HSE06-D3(BJ)//r²SCAN+rVV10 with a ωB97M-V cluster correction gives the etch step (*Si)GeI3 + H(g) → *Si• + GeHI3(g) (H• breaking the last Ge-Si back bond, from the Ge side) on Si(111) terminated with one H per outermost Si atom (1.15 nm² surface cell) (remark: not checked against measurements) an adsorption energy before reaction (negative if bound) of 0.05 eV and a reaction energy (from the separated reactants to the separated products) of -0.24 eV.
r²SCAN+rVV10 gives the reaction SiH3CH3(g) → SiH2CH3* + H* (dissociative adsorption; SiH2CH3 goes to the Ge atom and H to the Si atom) at two bonded surface atoms (bare Si and bare Ge) on otherwise H-terminated Si(110) (1.25 nm² surface cell) (remark: not checked against measurements) an adsorption energy before reaction (negative if bound) of -0.53 eV and a reaction energy (from the separated reactants to the product) of -2.11 eV.
RPBE//r²SCAN+rVV10 predicts that the reaction Mg-O-H* + HfCl4 → Mg-O-HfCl3* + HCl (next cycle's ligand exchange; following O-H* + MgCp2 → O-Mg(C5H5)* + CpH and then O-Mg(C5H5)* + H2O → O-Mg(OH)* + CpH; the grafted Mg is bonded to two O and one OH of the surface) on SiO2(101) surface (α-cristobalite) bearing 4.9 OH/nm² as single silanols (1.63 nm² surface cell) (remark: not checked against measurements; other bonds change too; the reference surface relaxed to a lower form) has an adsorption energy before reaction (negative if bound) of -0.57 eV, a reaction energy (from the separated reactants to the separated products) of 0.12 eV, a reaction energy (from the separated reactants to the adsorbed products, before desorption) of -0.09 eV and a desorption energy of the gaseous product of 0.21 eV.